Calculated properties

compound  space group  case  functional  remark  change in fault energy per 1% of sites, estimated for a dilute random solid solution [mJ/m²]
Re  P6_3/mmc, No. 194  Co solute atom at an Re lattice site near the I2 SF on (0001)  r2SCAN meta-GGA  this method missed its lab check  10.2
Pt  Fm-3m, No. 225  Y substituting for Pt at the (111) coherent twin boundary  r2SCAN meta-GGA  this method missed its lab check  -9.3